DFT results

Q: What does ωB97M-V/SMD//B3LYP-D4 give for H$_3$PO$_4$-mediated hydrolytic B-O cleavage of B(OH)F-OSi(OH)$_3$ (a cluster representing borosilicate glass) in water (extra explicit waters: 3, etchant: 1 M, mechanism: associative) (remark: this method missed its lab check; the change with temperature is unreliable; rough, as its top isn't a saddle)?
A: The Gibbs energy barrier at 80 °C (largest rise from the reactants or any minimum reached first, even off the path) is 49.6 kJ/mol, the log10 of the Eyring rate per bond in s⁻¹ (80 °C, 1 mol/L of etchant) is 5.5, the Gibbs energy barrier at 160 °C (largest rise from the reactants or any minimum reached first, even off the path) is 68.7 kJ/mol and the log10 of the Eyring rate per bond in s⁻¹ (160 °C, 1 mol/L of etchant) is 4.7.

Q: What does ωB97M-V/SMD//B3LYP-D4 give for Si–H oxidation in Si(SiH$_3$)F$_2$–H (Si cluster model) by H$_2$SO$_5$(aq) (multi-step oxidation pathway, 3 extra explicit waters, 1 mol L⁻¹ pre-associated etchant) (remark: this method missed its lab check; the change with temperature is unreliable)?
A: The Gibbs energy barrier at 80 °C (largest rise from the reactants or any minimum reached first) is 107.7 kJ/mol, the log10 of the Eyring rate per bond in s⁻¹ (80 °C, 1 mol/L of preassociated etchant) is -3.1, the Gibbs energy barrier at 130 °C (largest rise from the reactants or any minimum reached first) is 117.4 kJ/mol and the log10 of the Eyring rate per bond in s⁻¹ (130 °C, 1 mol/L of preassociated etchant) is -2.3.

Task: estimate the ωB97M-V/SMD//B3LYP-D4 result for cleavage of the Si-C bond in SiF$_3$-CH$_2$F by aqueous HF, a cluster model for as-deposited and plasma-treated low-k dielectrics (extra explicit waters: 3, etchant: 1 M, mechanism: associative) (remark: this method missed its lab check; the change with temperature is unreliable).
Answer: Gibbs energy barrier at 80 °C (largest rise from the reactants or any minimum reached first, even off the path) 129.4 kJ/mol and log10 of the Eyring rate per bond in s⁻¹ (80 °C, 1 mol/L of etchant) -6.3

Task: estimate the ωB97M-V/SMD//B3LYP-D4 result for acid-mediated hydrolysis of the silicon–bromine bond by aqueous H$_3$O⁺ on a halogen-etched silicon surface modeled as a Si(SiH$_3$)$_3$–Br cluster (extra explicit waters: 4, etchant: 1 M, mechanism: associative) (remark: this method missed its lab check; the change with temperature is unreliable; rough, as its top isn't a saddle; probably too high, as the hydronium must stay beside the bond).
Answer: Gibbs energy barrier at 80 °C (largest rise from the reactants or any minimum reached first) 58.6 kJ/mol, log10 of the Eyring rate per bond in s⁻¹ (80 °C, 1 mol/L of etchant) 4.2, Gibbs energy barrier at 160 °C (largest rise from the reactants or any minimum reached first) 74.0 kJ/mol and log10 of the Eyring rate per bond in s⁻¹ (160 °C, 1 mol/L of etchant) 4.0

Task: estimate the ωB97M-V/SMD//B3LYP-D4 result for the wet-etch step in which HF and H$_3$O⁺ in water jointly break the Ge-O bond of the SiGe cluster model Ge(SiH$_3$)$_3$-OH (reactants plus 3 explicit H2O, preformed etchant complex conc. 1 M, associative mechanism) (remark: this method missed its lab check; the change with temperature is unreliable; rough, as its top isn't a saddle).
Answer: Gibbs energy barrier at 80 °C (largest rise from the reactants or any minimum reached first) 37.2 kJ/mol and log10 of the Eyring rate per bond in s⁻¹ (80 °C, 1 mol/L of preassociated etchant) 7.4

Q: What does ωB97M-V/SMD//B3LYP-D4 give for Ga-P bond breaking by H$_3$PO$_4$(aq) in GaP modeled as a Ga(OH)$_2$(H$_2$O)-PH$_2$ cluster (microsolvated with 1 extra explicit H₂O, c(etchant) = 1 mol L⁻¹, new group adds to the metal first) (remark: this method missed its lab check; the change with temperature is unreliable; the metal has fewer neighbors than in many solids, so may react far more easily than its film; the metal may hold too few waters; ωB97M-V's barriers on metals are below measured ones)?
A: The Gibbs energy barrier at 80 °C (largest rise from the reactants or any minimum reached first) is 63.3 kJ/mol, the log10 of the Eyring rate per bond in s⁻¹ (80 °C, 1 mol/L of etchant) is 3.5, the Gibbs energy barrier at 160 °C (largest rise from the reactants or any minimum reached first) is 62.9 kJ/mol and the log10 of the Eyring rate per bond in s⁻¹ (160 °C, 1 mol/L of etchant) is 5.4.

Task: estimate the ωB97M-V/SMD//B3LYP-D4 result for the cleavage of the Si–O bond by aqueous F⁻ in the Si(OH)$_3$-OSi(OH)$_2$F cluster model of SiO$_2$ (extra explicit waters: 3, etchant: 1 M, mechanism: associative) (remark: this method missed its lab check; the change with temperature is unreliable).
Answer: Gibbs energy barrier at 80 °C (largest rise from the reactants or any minimum reached first) 54.1 kJ/mol and log10 of the Eyring rate per bond in s⁻¹ (80 °C, 1 mol/L of etchant) 4.9

Q: What does ωB97M-V/SMD//B3LYP-D4 give for the aqueous cleavage of the Si-Ge bond of Si(GeH3)(OH)2-GeH3 (a cluster model of SiGe) by OH⁻ (6 further explicit waters, etchant at 1 mol/L, associative path) (remark: this method missed its lab check; the change with temperature is unreliable; ωB97M-V's barriers for Ge and SiGe are far above those from measured etch rates)?
A: The Gibbs energy barrier at 80 °C (largest rise from the reactants or any minimum reached first) is 58.1 kJ/mol and the log10 of the Eyring rate per bond in s⁻¹ (80 °C, 1 mol/L of etchant) is 4.3.

Task: estimate the ωB97M-V/SMD//B3LYP-D4 result for the aqueous cleavage of the Si-C bond of SiF3-CH3 (a cluster model of a low-k organosilicate) by water (6 further explicit waters, in pure water, associative path) (remark: this method missed its lab check; the change with temperature is unreliable).
Answer: Gibbs energy barrier at 80 °C (largest rise from the reactants or any minimum reached first) 155.8 kJ/mol, log10 of the Eyring rate per bond in s⁻¹ (80 °C, in pure water) -10.2, Gibbs energy barrier at 160 °C (largest rise from the reactants or any minimum reached first) 171.2 kJ/mol and log10 of the Eyring rate per bond in s⁻¹ (160 °C, in pure water) -7.7

Q: What does ωB97M-V/SMD//B3LYP-D4 give for hydrolytic Hf–N bond cleavage with H$_3$O⁺ in acidic aqueous solution (oxidised hafnium nitride surface modelled as a HfF$_3$-NH$_2$ cluster) (1 M etchant, +3 explicit H2O, hydrolytic cleavage) (remark: this method missed its lab check; the change with temperature is unreliable; the metal has fewer neighbors than in many solids, so may react far more easily than its film; the metal may hold too few waters; ωB97M-V's barriers on metals are below measured ones)?
A: The Gibbs energy barrier at 80 °C (largest rise from the reactants or any minimum reached first) is 43.2 kJ/mol, the log10 of the Eyring rate per bond in s⁻¹ (80 °C, 1 mol/L of etchant) is 6.5, the Gibbs energy barrier at 160 °C (largest rise from the reactants or any minimum reached first) is 43.1 kJ/mol and the log10 of the Eyring rate per bond in s⁻¹ (160 °C, 1 mol/L of etchant) is 7.8.

Q: What does ωB97M-V/SMD//B3LYP-D4 give for aqueous Ti–O hydrolysis (cluster: Ti(OH)$_3$-OTi(OH)$_3$, model for: TiO$_2$, reagent: H2O, assisting species: NH$_3$) (1 M etchant, +3 explicit H2O, hydrolytic cleavage) (remark: this method missed its lab check; the change with temperature is unreliable; B3LYP-D4 and ωB97M-V disagree, so the saddle may be misplaced; the metal has fewer neighbors than in many solids, so may react far more easily than its film; the metal may hold too few waters; ωB97M-V's barriers on metals are below measured ones; forms with a further bridge, which can be much lower, were left out)?
A: The Gibbs energy barrier at 80 °C (largest rise from the reactants or any minimum reached first) is 36.3 kJ/mol and the log10 of the Eyring rate per bond in s⁻¹ (80 °C, 1 mol/L of etchant) is 7.5.

Task: estimate the ωB97M-V/SMD//B3LYP-D4 result for H$_3$PO$_4$-mediated aqueous-phase cleavage of the Si-O bond at SiF$_2$-O in the ring SiF$_2$O(SiH$_2$O)$_3$, standing for SiO$_2$ (extra explicit waters: 3, etchant: 1 M, mechanism: associative) (remark: this method missed its lab check; the change with temperature is unreliable).
Answer: Gibbs energy barrier at 80 °C (largest rise from the reactants or any minimum reached first) 70.5 kJ/mol, log10 of the Eyring rate per bond in s⁻¹ (80 °C, 1 mol/L of etchant) 2.4, Gibbs energy barrier at 160 °C (largest rise from the reactants or any minimum reached first) 89.8 kJ/mol and log10 of the Eyring rate per bond in s⁻¹ (160 °C, 1 mol/L of etchant) 2.1